Simulation summary

* monoclinic Cd₄ZnS₄Te (#8), neutral vacant cadmium site (site 2 of 4), 30-atom cell: DFT-r2SCAN mean outward NN displacement Δr around the defect -0.339 Å, maximum atomic displacement in the host lattice 0.392 Å
* tetragonal Hf₅MnFe₄ (#123), (110)-oriented surface, 8.8 Å film: DFT-r2SCAN electron work function 4.47 eV
* cubic W₆PdIr (#200): optB88-vdW volume per atom 15.9 Å^3/atom
* hexagonal Zr₄C₂TeSe (#187), (112̄0)-oriented surface, 6.9 Å film: HSEsol computed band-gap energy 0.00 eV
* trigonal Mg₃La₃AuIn₂ (#157): TM N(E) within ~0.4 eV of EF 0.871 states/eV per atom
* monoclinic PtNi₆Zn₂ (#12), (100)-oriented surface, 3.8 Å film: DFT-PBEsol N(E) within ~0.2 eV of EF 1.451 states/eV per atom, spin polarisation near the Fermi level -62.86 %, highest spin magnetic moment among all atomic sites 0.723 μ_B
* Cs2PdTeSe (Pmc21): DFT-r2SCAN formation energy from the elements -1.01 eV/atom
* Ca3Au2Zn9 (C2/m), neutral Au-on-Ca antisite (next to 2 Au and 14 Zn), 28-atom cell: HISS N(E) within ~0.4 eV of EF 0.298 states/eV per atom
* hexagonal La₄MnOS₆ (#186): DFT-r2SCAN (remark: not the ground state) computed widest gap in the density of states around EF 1.962 eV, computed energy gap between occupied and unoccupied states 1.962 eV
* CrB-type SrGe (#63), (001)-oriented surface, 6.2 Å film: r2SCAN+SOC surface formation energy 0.74 J m-2
* orthorhombic La₂Rh₂Ga (#64): DFT-HSE06 N(E) within ~0.2 eV of EF 0.659 states/eV per atom
* tetragonal MgRh₅Zn₄ (#123): HISS (remark: doubtful: the average over energy may be far from the value at the Fermi level itself, and can even change the other way) N(E) within ~0.4 eV of EF 0.328 states/eV per atom
* monoclinic In₃N₂As (#8), neutral vacant arsenic site (site 1 of 2), 36-atom cell: HSE12 N(E) within ~0.4 eV of EF 0.081 states/eV per atom
* trigonal CsRbTeF₆ (#143), neutral fluorine self-interstitial, 27-atom cell, from the pure elements: DFT-PBEsol ΔEf -0.96 eV
* tetragonal Ti₂RhSi₂ (#127), (100)-oriented surface, 6.1 Å film: DFT-HSE06 computed band-gap energy 0.00 eV
* Mg4Te3S (Cm): DFT-HSE06 bulk modulus B0 41 GPa